DFT results

Q: What does DFT (r2SCAN) give for monoclinic Nb2VCr21 [C2/m, no. 12]?
A: The DOS near EF (about ±0.4 eV) is 0.592 states/eV per atom and the enthalpy of mixing ΔH_mix from the P4/mmm end members VCr7 and NbCr7 is 3.055 meV atom⁻¹.